First-principles data

With r2SCAN+rVV10, we obtain for CH3KN2O (Pbca, orthorhombic) a nearest neighbours (N–H) of 1.02 Å, a nearest neighbours (C–O) of 1.29 Å and a nearest neighbours (K–O) of 2.74 Å.
Calculations on SrPdBi3 (Pmn21, orthorhombic) with r2SCAN+rVV10 yield a field gradient Vzz (Sr) of -3.85 ×10²¹ V/m², a field gradient's asymmetry (Sr) of 0.75, a quadrupole coupling size (Sr) of 28.4 MHz, a highest NQR line (Sr) of 4.51 MHz, a field gradient Vzz (Pd) of -2.30 ×10²¹ V/m² and a field gradient's asymmetry (Pd) of 0.41.
With r²SCAN, we obtain for V8Ga (Fmmm, orthorhombic) a mean Bader basin volume (V) of 13.2 Å³ and a mean Bader basin volume (Ga) of 17.1 Å³.
Calculations on KGd2CuS4 (Cmcm) with HSE yield a calculated least direct gap of 2.05 eV.